Calculated properties

crystal; space group; case; functional; remark; result; measured
Pb2Cd2SSe3; No. 6; -; PW91; doubtful: it includes the strain energy of another functional's geometry; formation energy per atom -0.52 eV/atom; -
cubic double perovskite barium yttrium ruthenium oxide; -; hafnium substituting for yttrium, 1 in 4; SevenNet-0 (machine-learned potential); -; substitution energy E_sub -1.22 eV; -
delta-hafnium mononitride; -; (001) facet, 9.0 Å film; PET-OMat-S (machine-learned potential); -; γ_surf 1.10 J m⁻²; -
ordered ZnS0.5Te0.5; No. 160; -; GGA-PBE; -; "calculated widest band gap in the vicinity of the Fermi level 0.358 eV; calculated occupied-unoccupied gap 0.358 eV"; ZnS0.5Te0.5 (alloy): band gap = 2.36 eV
α-quartz germanium oxide; -; (0001) facet, 9.5 Å film; r²SCAN; -; γ_surf 0.80 J m⁻²; -
AlB2P2Sb; P3m1; -; HSE06@PBE; -; calculated bandgap 1.10 eV; -
MnCu2; No. 164; (0001) facet, 18.7 Å film; GGA-PBE; doubtful; E_vac − EF 4.98 eV; -
In2Ga5P7; Imm2; neutral In vacancy, 28-atom cell; PBEsol+D3(BJ); -; maximum local spin moment 0.197 μB; -